Q: What does LAK give for HfMoCo4 in F-43m?
A: The near-Fermi-level density of states (DOS, window half-width ≈ 0.2 eV) is 1.486 states/eV per atom.